monoclinic Cu₄Pt in C2/m, monoclinic; rev-vdW-DF2; N(E) within ~0.2 eV of EF: 0.328 states/eV per atom
Cd2Hg2SeTe3 in P3m1; hybrid DFT (HSE06); ΔEf: -0.4 eV atom⁻¹
Y3AgAl3Si2 in P-62m; DFT (PBEsol) (remark: doubtful); N(E) within ~0.2 eV of EF: 0.494 states/eV per atom
trigonal Nb₃SnS₈ in P3̄m1, trigonal; MACE-MPA-0 (machine-learned potential) (remark: doubtful: it includes the strain energy of another functional's geometry); E_mix (ref. SnS₂ and NbS₂, both P3̄m1): 74.22 meV/atom
V4NiPd in Cmmm, +3% biaxial strain in the (001) plane, other dimensions held; rMS-RPBEl; N(E) within ~0.2 eV of EF: 1.119 states/eV per atom
VPt5 in Cmmm; HSEsol; calculated Eg: 0.0 eV
trigonal HgZn₂S₂Te in P3m1, trigonal; DFT (LDA) (remark: without LO-TO splitting); top zone-centre optical mode: 331 cm⁻¹
tetragonal SrRhGeSi₂ in I4mm, tetragonal; LDA+SOC; N(E) within ~0.2 eV of EF: 0.358 states/eV per atom
monoclinic ordered Cs₁.₅K₀.₅AgP in Pm, monoclinic; r²SCAN+D3(BJ)-ATM (remark: without LO-TO splitting); top zone-centre optical mode: 290 cm⁻¹
trigonal KTlS in P3m1, trigonal; DFT (PBEsol); bulk modulus B: 19 GPa
Mg4SSe3 in Pm-3m, -1.6% uniaxial strain along [110]; PET-OMAD-S (machine-learned potential); strain energy Es: 1.723 meV/atom; tension-positive uniaxial stress: -1.761 GPa
rhombohedral KGdTe₂ in R3̄m, rhombohedral, ε_[0001] = -0.8%, uniaxial; hybrid DFT (HSE06); frequency of the lowest Γ-point optical mode (negative values denote imaginary frequencies): 86.38 cm⁻¹
tetragonal K₂NaNbO₄ in I4̄, tetragonal; MGGAC (remark: doubtful); reciprocal of the direction-averaged inverse hole effective mass: 4.729 m0
Ba4FeCuO6 in C2/m; PET-OMat-S (machine-learned potential); frequency of the lowest Γ-point optical mode (negative values denote imaginary frequencies): -70.57 cm⁻¹
CuLu3Sb2Te2 in P-4m2; PET-OMAD-S (machine-learned potential) (remark: without LO-TO splitting); top zone-centre optical mode: 165 cm⁻¹
tetragonal MoCu₂ in I4/mmm, tetragonal; vdW-DF-C09; elastic stiffness c13: 181.6 GPa; elastic stiffness c33: 235.4 GPa; elastic stiffness c44: 132.1 GPa; Voigt-Reuss-Hill Poisson ratio ν_VRH: 0.340; polycrystalline longitudinal sound velocity: 5.620 km s⁻¹; speed of sound (shear waves, polycrystal): 2.769 km s⁻¹